LaMn₂SbBi (P3m1, trigonal)
functional: MACE-MPA-0 (machine-learned potential)
single-crystal elastic constant C44: 14.20 GPa

GaAlN₂ (P3m1, trigonal), at 12 GPa
functional: PBEsol
enthalpy difference with respect to the R3̄m structure: -140.9 meV atom⁻¹

Ba₂YCo₄O₈ (Cmmm, orthorhombic)
functional: PBE
volume: 13 Å^3/atom

Hf₃Ag₃Sn₂ (P4mm, tetragonal)
functional: LDA
electronic density of states near the Fermi level (within about 0.2 eV): 0.327 states/eV per atom